Calculated properties

PET-OMat-S (machine-learned potential) gives Ga5NAs3Bi (R3m, No. 160) a minimum optical phonon frequency ω_min at the Γ point (imaginary modes negative) of 27.31 cm^-1.